Simulation summary

Crystal, Space group, Case, Method, Remark, Result
SrCaTi2O6, Cmmm, -1% biaxial strain in the (001) plane, SevenNet-l3i5 (machine-learned potential), -, E(ε) − E(0) 2.174 meV/atom; average in-plane stress (tensile positive) -2.927 GPa
GeSi3O8, P2/m, -3.6% [100] uniaxial strain, PET-OMat-S (machine-learned potential), -, E(ε) − E(0) 10.07 meV/atom; uniaxial stress (tension positive) -10.54 GPa
In3GaAs4, P-43m, -0.8% [111] uniaxial strain, DFT-PBE, -, E(ε) − E(0) 0.417 meV/atom; uniaxial stress (tension positive) -0.603 GPa
t-HfO2, -, -2% (001) biaxial strain, MACE-MPA-0 (machine-learned potential), -, E(ε) − E(0) 16.92 meV/atom; average in-plane stress (tensile positive) -12.44 GPa
Ag11CuSn4, Fmm2, -3% biaxial strain in the (010) plane, DFT-PBE, doubtful, E(ε) − E(0) 10.57 meV/atom
Si6Ge5Sn, Cm, "+4.5% shear, axes [010] and [100]", GFN1-xTB (tight binding), -, E(ε) − E(0) 4.146 meV/atom; shearing stress 1.241 GPa
In5GaAsP2Sb3, Pm, "+1.8% shear, axes [010] and [001]", DFT-PBE, -, E(ε) − E(0) 0.623 meV/atom; shearing stress 0.364 GPa
BaCaSb4O12, P-31m, "+1.6% biaxial strain parallel to (0001), zero out-of-plane strain", DFT-PBEsol, -, E(ε) − E(0) 6.999 meV/atom; average in-plane stress (tensile positive) 4.972 GPa
AuTe2I, Pmma, "+3% shear, axes [010] and [100]", DFT-r2SCAN, -, E(ε) − E(0) 0.325 meV/atom; shearing stress 0.106 GPa
TiSiC2, P3m1, +1.5% (0001) biaxial strain, PET-OMat-S (machine-learned potential), -, E(ε) − E(0) 5.726 meV/atom; average in-plane stress (tensile positive) 4.950 GPa
CdZnSn2O6, R3, "+2.25% shear, axes [1-100] and [0001]", DFT-PBEsol, -, E(ε) − E(0) 0.527 meV/atom; shearing stress 0.619 GPa
Ga2SeS, P3m1, -4.5% (0001) biaxial strain, PBE+D3(BJ), -, E(ε) − E(0) 40.52 meV/atom; average in-plane stress (tensile positive) -6.577 GPa
orthorhombic SrSnO3, Pnma, +1% [010] uniaxial strain, rigid-ion Morse (force field), -, E(ε) − E(0) 0.787 meV/atom; uniaxial stress (tension positive) 1.887 GPa
TaSi3C4, P3m1, +0.8% uniaxial strain along [11-20], PET-OMat-S (machine-learned potential), -, E(ε) − E(0) 0.850 meV/atom; uniaxial stress (tension positive) 2.989 GPa
CoZnO2, P3m1, "+2.4% biaxial strain in the (0001) plane, other dimensions held", PET-OMat-S (machine-learned potential), -, E(ε) − E(0) 12.43 meV/atom; average in-plane stress (tensile positive) 6.225 GPa
WMoS2Se2, P3m1, -1% (0001) biaxial strain, r2SCAN+rVV10, -, E(ε) − E(0) 3.257 meV/atom; average in-plane stress (tensile positive) -2.741 GPa
SnSi3C4, P3m1, -1.5% biaxial strain in the (0001) plane, LAK, -, E(ε) − E(0) 8.768 meV/atom; average in-plane stress (tensile positive) -7.936 GPa
BaPbZr2O6, Pmm2, +3% biaxial strain in the (010) plane, DFT-PBE, -, E(ε) − E(0) 16.79 meV/atom; average in-plane stress (tensile positive) 5.424 GPa
InGa3Se2S2, P3m1, "+3.6% biaxial strain parallel to (10-10), zero out-of-plane strain", MACE-MPA-0+D3(BJ) (machine-learned potential), -, E(ε) − E(0) 14.68 meV/atom; average in-plane stress (tensile positive) 2.283 GPa
GeHf3O8, C2, "+2.25% shear, axes [001] and [010]", DFT-HSE06, doubtful: it includes the strain energy of another functional's geometry, E(ε) − E(0) 1.006 meV/atom
Ga3AlP3As, Cm, +1% (001) biaxial strain, PET-OMat-S+D3(BJ) (machine-learned potential), -, E(ε) − E(0) 1.900 meV/atom; average in-plane stress (tensile positive) 1.435 GPa
In2Ga2SeTe3, Fmm2, +2.4% biaxial strain in the (001) plane, PET-OMAD-S (machine-learned potential), -, E(ε) − E(0) 5.545 meV/atom; average in-plane stress (tensile positive) 1.304 GPa
rock-salt LiH, -, "-3.6% biaxial strain parallel to (111), zero out-of-plane strain", DFT-PBE, -, E(ε) − E(0) 7.494 meV/atom; average in-plane stress (tensile positive) -4.456 GPa
In5PAs4, Cm, -4.5% (001) biaxial strain, DFT-PBEsol, -, E(ε) − E(0) 34.42 meV/atom; average in-plane stress (tensile positive) -4.548 GPa
3C-SiC, F-43m, +1% (111) biaxial strain, Tersoff (force field), -, E(ε) − E(0) 3.556 meV/atom; average in-plane stress (tensile positive) 5.722 GPa
Ga4PAs3, Amm2, "+3.6% uniaxial strain along [100], other dimensions held", DFT-PBE, -, E(ε) − E(0) 10.69 meV/atom; uniaxial stress (tension positive) 4.109 GPa
InAlBi2, R3m, +1.6% (0001) biaxial strain, DFT-PBEsol, -, E(ε) − E(0) 3.967 meV/atom; average in-plane stress (tensile positive) 1.181 GPa
NbW6, Fmmm, "-3% strain along the [100] axis, no transverse cell relaxation", DFT-PBEsol, -, E(ε) − E(0) 25.37 meV/atom; uniaxial stress (tension positive) -17.35 GPa
Sn2SeTe, Cm, -0.75% [001] uniaxial strain, DFT-PBEsol, -, E(ε) − E(0) 0.316 meV/atom; uniaxial stress (tension positive) -0.414 GPa
GeSe, -, "freestanding sheet, uniaxial strain of +1% in the sheet plane, transverse to the shortest primitive vector", PET-OMAD-S (machine-learned potential), -, E(ε) − E(0) 0.213 meV/atom; uniaxial stress (tension positive) 0.167 N/m
erniggliite (Tl2As2SnS6), -, +1.5% [0001] uniaxial strain, MACE-MPA-0 (machine-learned potential), -, E(ε) − E(0) 0.564 meV/atom; uniaxial stress (tension positive) 0.427 GPa
KSbO2S, P4mm, "+2.25% shear, axes [001] and [110]", MACE-MPA-0 (machine-learned potential), -, E(ε) − E(0) 0.725 meV/atom; shearing stress 0.525 GPa